First-principles data

With DFT-LDA, we obtain for InGa5Sb6 (No. 25) (remark: doubtful: it includes the strain energy of another functional's geometry) a formation enthalpy of -0.11 eV atom⁻¹. Calculations on Mn2PtGe (P4/mmm) with WC (remark: doubtful: it includes the strain energy of another functional's geometry) yield a formation enthalpy of -0.14 eV atom⁻¹. With SevenNet-l3i5 (machine-learned potential), we obtain for SnTaNbO6 (No. 8) a formation enthalpy of -2.36 eV atom⁻¹. Calculations on Li3H3I2ClBr3 (No. 8) with DFT-LDA yield a formation enthalpy of -1.28 eV atom⁻¹. Calculations on NbCo2Sn (No. 225) with r²SCAN yield a formation enthalpy of -0.15 eV atom⁻¹. With HSE, we obtain for AlNbO4 (No. 216) (remark: doubtful: it includes the strain energy of another functional's geometry) a formation enthalpy of -2.97 eV atom⁻¹. With r2SCAN+D3(BJ)-ATM, we obtain for CsGaS2 (No. 5) (remark: doubtful: it includes the strain energy of another functional's geometry) a formation enthalpy of -1.28 eV atom⁻¹. With GGA-PBEsol, we obtain for PbSn2Te2Se (No. 5) (remark: doubtful: it relaxed to a cell whose proportions differ from the given one's by over 8%) a formation enthalpy of -0.36 eV atom⁻¹. With SOGGA11, we obtain for Rh2AgIn3 (No. 123) a formation enthalpy of -0.26 eV atom⁻¹. Calculations on ScAgTe2 (No. 160) with rev-vdW-DF2 yield a formation enthalpy of -0.79 eV atom⁻¹. With GGA-PBEsol, we obtain for Cd4Se3Te (No. 166) a formation enthalpy of -0.42 eV atom⁻¹. Calculations on Sn3SbO4F3 (No. 146) with r²SCAN yield a formation enthalpy of -1.76 eV atom⁻¹. With r²SCAN, we obtain for Cd2Zn4Se4STe (No. 1) a formation enthalpy of -0.78 eV atom⁻¹. With MACE-MPA-0 (machine-learned potential), we obtain for CaAg2As2 (No. 164) (remark: doubtful: it relaxed to a cell whose proportions differ from the given one's by over 8%) a formation enthalpy of -0.33 eV atom⁻¹. With HSE, we obtain for HfTiSi (No. 46) a formation enthalpy of -0.74 eV atom⁻¹. With DFT-LDA, we obtain for InAlSe2 (P-1) a formation enthalpy of -0.65 eV atom⁻¹. Calculations on Rh7Sn (No. 225) with HSE yield a formation enthalpy of -0.20 eV atom⁻¹. Calculations on In4PAsSb2 (No. 160) with GGA-PBEsol yield a formation enthalpy of -0.09 eV atom⁻¹. With r²SCAN, we obtain for Zn4S2SeTe (No. 160) a formation enthalpy of -0.80 eV atom⁻¹. Calculations on Pt7Al (No. 225) with r2SCAN+rVV10 yield a formation enthalpy of -0.35 eV atom⁻¹. Calculations on Ca3SbBr3 (No. 221) with MACE-MPA-0 (machine-learned potential) yield a formation enthalpy of -1.81 eV atom⁻¹. Calculations on Ca2PtSe (P4/mmm) with PET-MAD-S 1.6 (machine-learned potential) yield a formation enthalpy of -1.44 eV atom⁻¹. With SevenNet-l3i5 (machine-learned potential), we obtain for stannite Cu2ZnGeS4 a formation enthalpy of -0.46 eV atom⁻¹. Calculations on NbCr2Si (No. 40) with PET-OMat-S (machine-learned potential) yield a formation enthalpy of -0.22 eV atom⁻¹. Calculations on BaMgBiH (No. 156) with MACE-MPA-0 (machine-learned potential) yield a formation enthalpy of -0.66 eV atom⁻¹. With AM05, we obtain for Mg2Hg2SeTe3 (No. 115) (remark: doubtful: it includes the strain energy of another functional's geometry) a formation enthalpy of -0.48 eV atom⁻¹. With GGA-PBEsol, we obtain for Ba2AlSbO6 (No. 225) a formation enthalpy of -2.55 eV atom⁻¹. With r²SCAN, we obtain for CaHP (No. 62) a formation enthalpy of -0.86 eV atom⁻¹. With r2SCAN+D3(BJ), we obtain for Cs2AuBr (P4/mmm) a formation enthalpy of -1.26 eV atom⁻¹. Calculations on La4N2Se3 (No. 15) with r²SCAN yield a formation enthalpy of -2.14 eV atom⁻¹. Calculations on RbFeO6Cl (No. 149) with HSE yield a formation enthalpy of -0.32 eV atom⁻¹. With r²SCAN, we obtain for CaPb4S5 (Immm) a formation enthalpy of -1.04 eV atom⁻¹.